In3BN2P2 in P-4m2, +0.75% biaxial strain in the (001) plane
functional: PET-OMAD-S (machine-learned potential)
elastic strain energy: 0.916 meV/atom
mean in-plane stress σ_∥ (positive = tensile): 1.131 GPa